According to LAK on r²SCAN geometries, a Ga atom (bonded to 4 O at 1.85 to 1.89 Å) in amorphous InGaZnO4 (defect-free, quenched sample 7) (remark: such values missed their lab check; a learned potential made the glass; the sign means little, as η is near 1) has a C_Q(⁷¹Ga) of -9.7 MHz.

At the rev-vdW-DF2//r²SCAN+rVV10 level, the reaction [C4H3N]H* + MoCl5 → [C4H3N]MoCl4* + HCl at a full inhibitor layer of pyrrole (bound by pyrrole → C4H4N* + ½ H2; 4.7 per nm²) on clean (110) surface of tungsten (surface cell area 1.48 nm²) (remark: not checked against measurements; the separated products may be too high) shows a ΔE_rxn (separated reactants → separated products) of -0.42 eV.

At the r²SCAN-D4//ωB97X-D3(BJ) level, the reactant complex of the gas-phase reaction Ru(tmm)(CO)2 + Si(OH)(CH3)(OSiH3)2 → RuH(OSi(CH3)(OSiH3)2)(tmm)(CO)2 (singlet; second reactant: a molecular model of a silanol beside a methyl; surface modeled: a low-k organosilicate; tmm: trimethylenemethane) (remark: not checked against measurements) shows an enthalpy minus the summed enthalpies of the isolated reactants, all at 298 K of -126.8 kJ/mol.

At the PBE0-D3(BJ)//ωB97X-D3(BJ) level, the gas-phase dissociative electron attachment e⁻ + ZrMe2 → ZrMe⁻ + CH3 (remark: not checked against measurements; a ground state's spin is unsure) shows an E_th (thermochemical, 0 K) of 2.38 eV.

According to RPBE-D3//r²SCAN+rVV10, HfCp2Cl2 adsorbed on Si(100)-(2×1), with one OH and one H on each dimer, and every OH on the same side of the row (associative (non-dissociative) adsorption at 0.85 nm⁻²) (remark: not checked against measurements) has a binding energy to the surface (negative if bound) of -0.76 eV.

According to r²SCAN, GaN, layered hexagonal, buckling suppressed by constraint, Lu dopant on 8.33% of cation sites (lattice-matched in plane to wurtzite (0001), biaxially strained by -2%, one SQS supercell (Ga44Lu4N48)) (remark: not checked against measurements) has an a-axis lattice parameter of 3.164 angstrom and a cell length c of 5.701 angstrom.

At the r²SCAN+rVV10 level, Hf(OtBu)4 adsorbed on TiN(111), with a full layer of O in the places of the next N, and H on one O in three (associative (non-dissociative) adsorption at 0.62 nm⁻²) (remark: an idealized termination; at best metastable, as a reacted form is lower in r2SCAN+rVV10) shows a net charge of the adsorbed species by Bader partitioning of 0.12 e and a ΔWF on adsorption of -0.45 eV.

According to RPBE//rev-vdW-DF2, the reaction CH3C* → CH2C* + H* on Ir(211) has an activation energy (E_a) relative to the adsorbed reactant state of 0.71 eV.

At the detailed balance with unit sticking on optB88-vdW//rev-vdW-DF2 level, adsorbed CF4 on Rh(211) (remark: the same calculation in rev-vdW-DF2 missed its lab check on binding energies) shows a log10 of the rate constant for desorption in s⁻¹ at 200 °C of 12.3, a log10 of the rate constant for desorption in s⁻¹ at 300 °C of 12.6 and a log10 of the rate constant for desorption in s⁻¹ at 400 °C of 12.8.

At the r²SCAN+rVV10 level, the ligand transfer F* + BCl3 → Cl* + BFCl2, which hands Cl to a top Hf atom (originally bonded to 5 F and 1 O) on amorphous HfO2 with 6.7×10¹⁴ F atoms/cm² (1.19 nm² supercell) (remark: this method missed its lab check on barriers; a higher saddle may lie on the way; a lower path may exist; much of the barrier may be the way back from a partly reacted state; one patch of a glass that a learned potential made; the barrier may be largely the molecule's release from another site; the surface is metastable, as it has a lower form) shows an activation energy from the adsorbed state of 1.23 eV, a relative energy of the transition state, with the separated reactants as zero of -0.14 eV and an energy barrier of the back reaction from the adsorbed products of 0.61 eV.

According to GGA-PBEsol, hexagonal HfBeSi (No. 194) (at the r2SCAN equilibrium geometry) has an a-axis ρ₀λ figure of merit in the constant-mean-free-path approximation of 41.0 ×10⁻¹⁶ Ω m², a product of bulk resistivity and electron mean free path for current along c, with constant mean free path of 37.9 ×10⁻¹⁶ Ω m² and a ρ×λ figure of merit (constant mean free path, from the isotropic average of the conductivity tensor) of 39.9 ×10⁻¹⁶ Ω m².

At the r²SCAN+rVV10//rev-vdW-DF2 level, the reaction Ru(cyclo[C(CHCH3)CHCHCHCH])(EtCp)* → Ru(EtCp)* + cyclo[C(CHCH3)CHCHCHCH]* on Ru/Si-terminated CsCl-type RuSi(110) (remark: the same calculation in rev-vdW-DF2 missed its lab check) shows an activation energy (E_a) relative to the adsorbed reactant state of 0.25 eV.

At the ωB97X-D3(BJ) level, gaseous CHI3⁺ (doublet, rearranged, cation of: triiodomethane) shows a lowest Hirshfeld spin population (N_α − N_β) on one I atom of 0.00 and a highest Hirshfeld spin population among the iodine atoms of 0.49.

According to harmonic transition-state theory on rev-vdW-DF2, the reaction SiH3F* → SiH2F* + H* on Ru(0001) (remark: this method missed its lab check on barriers; it probably has a faster way to split; no saddle, as the path falls straight to the products; a reactant or product has no intact minimum; further bonds break past the saddle) has a log₁₀(k_−1/s⁻¹), reverse step, per site with θ = 1 for each reacting adsorbate, T = 300 °C of 12.4.

At the r²SCAN-D4/SMD//B3LYP-D4 level, the aqueous cleavage of the Ge-Ge bond of Ge(GeH3)3-GeH3 (a cluster model of germanium) by OH⁻ (3 further explicit waters, etchant at 1 mol/L, direct path with no adduct) (remark: this method missed its lab check; the change with temperature is unreliable; ωB97M-V's barriers for Ge and SiGe are far above those from measured etch rates) shows a log₁₀(k_TST/s⁻¹) per bond (80 °C, [etchant] = 1 M) of -4.2.

According to transition-state theory on r²SCAN+rVV10, MoF6 adsorbed on a full inhibitor layer of butylphosphonic acid (bound by BuPO3H2 + OH* → PC4H10O3* + H2O; 3.4 per nm²) on amorphous SiO2 with 4.1 OH per nm² (1.45 nm² cell, gas at 10 Pa) (remark: not checked against measurements; one patch of a glass that a learned potential made; the slab has a lower form; with estimated vibrations) has a log10 of the equilibrium fractional coverage by the intact molecule at 400 °C, ignoring reactions of -6.1.